Simulation summary

Task: estimate the optB88-vdW//rev-vdW-DF2 result for the reaction MoO2(acac)2* + O* → MoO2(CH3C(O)CHC(CH2)O)(acac)* + OH* on Mo(111) (acac: acetylacetonate) (remark: the same calculation in rev-vdW-DF2 missed its lab check).
Answer: barrier height from the separately adsorbed reactants 0.75 eV

Task: estimate the r2SCAN+rVV10//rev-vdW-DF2 result for the reaction acac* + CH3OH* → Hacac* + CH3O* on Ru(0001) (Hacac: acetylacetone (enol), acac: acetylacetonate) (remark: the same calculation in rev-vdW-DF2 missed its lab check).
Answer: barrier height from the separately adsorbed reactants 0.16 eV

Q: What does RPBE//rev-vdW-DF2 give for the reaction C2H4* + O* → CH2CH* + OH* on Rh(211)?
A: The barrier height from the separately adsorbed reactants is 1.58 eV.

Q: What does r2SCAN+rVV10//rev-vdW-DF2 give for the reaction Ir(chd)* + O* → Ir* + cyclo[CH(O)CHCH2CH2CHCH]* on Ir(211) (chd: 1,3-cyclohexadiene) (remark: the same calculation in rev-vdW-DF2 missed its lab check; the barrier may be far too high, as the path may not begin at the reactant's lowest pose)?
A: The barrier height from the separately adsorbed reactants is 3.88 eV.

Q: What does r2SCAN+rVV10//rev-vdW-DF2 give for the surface reaction Ti(N(CH3)2)2Cl2(ads) + AlI3(ads) → Ti(N(CH3)2)2Cl(ads) + AlClI3(ads) on aluminum-terminated Al3Ti(110) (remark: the same calculation in rev-vdW-DF2 missed its lab check; may include the slab's own magnetism; the program warned about an electronic state; only an estimate, as no saddle converged; further bonds break past the saddle)?
A: The barrier height from the separately adsorbed reactants is 1.48 eV.

Task: estimate the RPBE//rev-vdW-DF2 result for the SiN(CH3)2* + H* → HN(CH3)2* + Si* step on the Si-terminated (10-12) facet of NbSi2 (remark: the saddle is only one stage's, and another may be higher; DFT didn't follow the whole path).
Answer: barrier height from the separately adsorbed reactants 1.43 eV

Task: estimate the RPBE//rev-vdW-DF2 result for the reaction 2 NH* → NH2* + N* on Mo/N-terminated β-Mo2N(001) (remark: a much lower path may exist).
Answer: barrier height from the separately adsorbed reactants 1.99 eV

Q: What does RPBE//rev-vdW-DF2 give for the surface reaction Al(C2H5)3* + CuI* ⟶ Al(C2H5)3I* + Cu* on the Al-terminated (001) slab of θ-phase CuAl2 (remark: the surface itself rearranges; further bonds break past the saddle)?
A: The barrier height from the separately adsorbed reactants is 0.69 eV.

Q: What does optB88-vdW//rev-vdW-DF2 give for the reaction SiH4* + F* → SiH3* + HF* on Mo/Si-terminated tetragonal MoSi2(110) (remark: the same calculation in rev-vdW-DF2 missed its lab check)?
A: The barrier height from the separately adsorbed reactants is 1.15 eV.

Task: estimate the rev-vdW-DF2 result for the reaction MoCl4* + SiCl3* → MoCl3* + SiCl4* on Si-terminated Mo3Si(110) (remark: this method missed its lab check; further bonds break past the saddle).
Answer: barrier height from the separately adsorbed reactants 1.13 eV

Q: What does r2SCAN+rVV10//rev-vdW-DF2 give for the reaction HF* + O* → OH* + F* on Co(0001) (remark: the same calculation in rev-vdW-DF2 missed its lab check; a lower minimum lies just before the saddle; the top lies below the separated reactants or products)?
A: The barrier height from the separately adsorbed reactants is -0.40 eV.